Simulation summary

Q: What does r²SCAN give for the (001) surface of Pd2P2O7 [C2/c]?
A: The surface formation energy is 0.7 J m⁻².